{"formula": "gaseous Ru(dmpd)2", "case": "name: bis(2,4-dimethylpentadienyl)ruthenium", "xc": "ωB97M-V//ωB97X-D3(BJ)", "remark": "the ion is at best metastable", "Ru(4d) character of the attached electron's orbital in the anion's rearranged structure [%]": 50, "C(2p) character of the attached electron's orbital in the anion's rearranged structure [%]": 35, "Ru(5s) character of the attached electron's orbital in the anion's rearranged structure [%]": 8, "excess-electron orbital RMS radius, rearranged anion [Å]": 1.9}